First-principles data

DFT (r2SCAN) predicts that NiIrZn$_2$ (P4/mmm, No. 123) has a Ni 3d orbital occupancy per atom of 9.1, a centre of gravity of the occupied Ni 3d states with respect to the Fermi energy of -1.31 eV, an Ir 5d orbital occupancy per atom of 8.5, a centre of gravity of the occupied Ir 5d states with respect to the Fermi energy of -2.65 eV, a Zn 3d orbital occupancy per atom of 10 and a centre of gravity of the occupied Zn 3d states with respect to the Fermi energy of -7.10 eV. DFT (r2SCAN) predicts that Y$_6$Al$_2$Sb (Immm, No. 71) has a Sb 5p orbital occupancy per atom of 3.7 and a centre of gravity of the occupied Sb 5p states with respect to the Fermi energy of -3.13 eV. r2SCAN+rVV10 predicts that Ag$_2$CdSiTe$_3$Se (Cm, No. 8) has an Ag 4d orbital occupancy per atom of 9.9, a band center ε_4d − E$_{VBM}$ of occupied Ag states of -3.88 eV, a Cd 4d orbital occupancy per atom of 10, a band center ε_4d − E$_{VBM}$ of occupied Cd states of -8.86 eV, a Si 3p orbital occupancy per atom of 2.4 and a Te 5s orbital occupancy per atom of 1.8. DFT (r2SCAN) predicts that silver(I) nitrate (R$\bar{3}$c, No. 167) has an Ag 4d orbital occupancy per atom of 9.9, a band center ε_4d − E$_{VBM}$ of occupied Ag states of -1.47 eV, a N 2p orbital occupancy per atom of 1.8, a band center ε_2p − E$_{VBM}$ of occupied N states of -8.91 eV, an O 2p orbital occupancy per atom of 4.5 and a band center ε_2p − E$_{VBM}$ of occupied O states of -4.50 eV. r2SCAN+rVV10 predicts that Bi4Te2O9Br2 (P4mm) has a Te 5p orbital occupancy per atom of 1.9, a band center ε_5p − E$_{VBM}$ of occupied Te states of -4.46 eV, a Br 4p orbital occupancy per atom of 5.5, a band center ε_4p − E$_{VBM}$ of occupied Br states of -1.47 eV, an O 2p orbital occupancy per atom of 5.0 and a band center ε_2p − E$_{VBM}$ of occupied O states of -2.74 eV. DFT (r2SCAN) gives calcium triphosphide (C2/m, No. 12) a P 3p orbital occupancy per atom of 3.7 and a band center ε_3p − E$_{VBM}$ of occupied P states of -3.97 eV. DFT (r2SCAN) predicts that La$_3$Al$_2$Si$_2$ (C2/m, No. 12) has a Si 3p orbital occupancy per atom of 2.8 and a centre of gravity of the occupied Si 3p states with respect to the Fermi energy of -2.53 eV. DFT (r2SCAN) predicts that Sc4BiPTe2 (P2/m) has a P 3p orbital occupancy per atom of 4.1, a centre of gravity of the occupied P 3p states with respect to the Fermi energy of -3.55 eV, a Te 5s orbital occupancy per atom of 1.7, a centre of gravity of the occupied Te 5s states with respect to the Fermi energy of -12.29 eV, a Te 5p orbital occupancy per atom of 4.7 and a centre of gravity of the occupied Te 5p states with respect to the Fermi energy of -3.94 eV. r2SCAN+U predicts that ZnNi2SbO6 (R3) has a Zn 3d orbital occupancy per atom of 9.9, a centre of gravity of the occupied Zn 3d states with respect to the Fermi energy of -4.93 eV, a Ni 3d orbital occupancy per atom of 8.1, a centre of gravity of the occupied Ni 3d states with respect to the Fermi energy of -3.52 eV, a Sb 5s orbital occupancy per atom of 0.7 and a centre of gravity of the occupied Sb 5s states with respect to the Fermi energy of -8.76 eV. r2SCAN+rVV10 predicts that C$_{16}$H$_{10}$CoN$_{12}$ (C2/m, No. 12) has a H 1s orbital occupancy per atom of 0.6 and a band center ε_1s − E$_{VBM}$ of occupied H states of -6.66 eV. DFT (r2SCAN) predicts that AlHf$_4$N$_2$S (P$\bar{6}$m2, No. 187) has a S 3p orbital occupancy per atom of 4.5 and a centre of gravity of the occupied S 3p states with respect to the Fermi energy of -6.09 eV. DFT (r2SCAN) gives La$_2$CoC$_4$ (Ibam, No. 72) a C 2p orbital occupancy per atom of 3.1 and a centre of gravity of the occupied C 2p states with respect to the Fermi energy of -4.60 eV.